silver hafnium selenide Ag₂HfSe₃ in No. 44 by MACE-MPA-0 (machine-learned potential) => cell volume per atom 28.6 Å^3/atom
intermetallic TiCoNiAl₃ in No. 139 by GGA-PBEsol => cell volume per atom 12.9 Å^3/atom
P₂Te₂O₇ in No. 12 by GGA-PBEsol => cell volume per atom 15.3 Å^3/atom
rubidium silver magnesium antimonide RbAg₃Mg₄Sb₄ in No. 107 by PET-OMAD-S (machine-learned potential) => cell volume per atom 30.2 Å^3/atom